DFT-PBE predicts that trigonal NiPd (P3̄m1) ([112̄0] axis strained uniaxially by -1%) has a magnetic moment of 0.47 μB per atom.
SCAN gives a 2D sheet of molybdenum sulfoselenide (remark: doubtful) a CBM depth below vacuum of 4.02 eV.
vdW-DF-cx gives trigonal CsAu₃Se₂ (P3̄m1) (remark: doubtful: it relaxed to a cell whose proportions differ from the given one's by over 8%) an E_form of -0.36 eV/atom.
DFT-PBEsol predicts that orthorhombic MgCdH₃F (Amm2) has a directional harmonic mean hole mass ⟨1/mh*⟩⁻¹ of 0.631 m₀.
DFT-PBEsol gives tetragonal KLaAu₄O₈ (I4̄) (+2% biaxial strain parallel to (001)) a strain perpendicular to the (001) plane of -1.393 %.
DFT-PBEsol predicts that WMoO6 (P21) (+3% uniaxial strain along [100], other dimensions held) (remark: doubtful) has an effective mass of electrons of 0.37 m₀.
PBE0@PBE predicts that a 2D sheet of Hf₃ZrSe₈ (in-plane strain: +0.75%, biaxial) has a CBM depth below vacuum of 4.30 eV.
DFT-PBEsol predicts that hexagonal cadmium(II) selenide has a theoretical VBM–CBM gap of 0.53 eV. As measured, it has a band gap of 1.7 eV (hexagonal).
PET-OMat-S (machine-learned potential) predicts that CsKHfF6 (P3m1) (-1.2% biaxial strain in the (0001) plane) has a V/N of 18.9 A^3/atom.
MACE-MPA-0 (machine-learned potential) gives monoclinic Pb₈Se₇Te (C2/m) a V/N of 30.9 A^3/atom.
DFT-PBEsol gives Ba2SrTi3O9 (Cmmm) (-0.8% uniaxial strain along [100]) (remark: doubtful: the result may have an error that comes from the set-up or the analysis) an effective mass of electrons of 0.57 m₀.
PET-OMat-S (machine-learned potential) predicts that MnNi2Al (Fm-3m) has a V/N of 12.0 A^3/atom.
DFT-PBE predicts that Sr2RuSnO6 (C2/m) (+3% uniaxial strain along [001], other dimensions held) has a magnetic moment of 0.20 μB per atom.
rev-vdW-DF2 predicts that a sheet of Cu2WS4 (+2% biaxial strain in its plane) has a strain energy Es of 6.141 meV/atom and a mean in-plane 2D stress (positive = tensile) of 1.116 N/m.
DFT-PBE gives tetragonal TaWC₂ (P4/mmm) (+1.2% biaxial strain parallel to (001)) a V/N of 10.9 A^3/atom.
DFT-PBEsol predicts that trigonal Pb₆O (P3̄1c) (-2% biaxial strain parallel to (0001)) has a V/N of 26.1 A^3/atom.
DFT-PBE predicts that AlBAs2 (R3m) (+1.5% uniaxial strain along [0001]) has a theoretical minimum direct band gap of 0.626 eV.
MACE-MPA-0 (machine-learned potential) gives Ti3MoCN3 (Amm2) (-1% biaxial strain in the (001) plane) a strain energy Es of 3.839 meV/atom and a mean biaxial stress (tension positive) of -6.591 GPa.
DFT-PBE predicts that trigonal Cd₂STe (P3m1) (1.5 GPa) has a V/N of 30.0 A^3/atom.
DFT-PBE predicts that TiAl2 (Cmmm) (-3.6% biaxial strain in the (001) plane, other dimensions held) has a lowest ω_opt(Γ) (< 0 if imaginary) of 246.1 cm⁻¹.
DFT-PBEsol predicts that LaYAu2Bi4 (P4mm) (-1% uniaxial strain along [100]) has a density of states within about 0.2 eV of the Fermi energy of 0.398 states/eV per atom, a strain energy Es of 0.342 meV/atom and an axial stress under uniaxial loading (tensile positive) of -0.519 GPa.
MACE-MPA-0 (machine-learned potential) gives SnSiO4 (P2) (-0.8% biaxial strain in the (100) plane) a strain energy Es of 0.350 meV/atom and a mean biaxial stress (tension positive) of -0.466 GPa.
DFT-PBE gives rhombohedral RuCo₂PtSi₈ (R3m) (-2% biaxial strain parallel to (0001)) a strain perpendicular to the (0001) plane of 2.958 %.
PBE+U gives monoclinic TlPbV₂F₉ (C2/c) an E_form of -2.93 eV/atom.